Calculated properties

When Al₂AsGa₂P₃ (space group Cm) is calculated with DFT (r2SCAN), the minimum atomic pair distance r_min is 2.357 Å.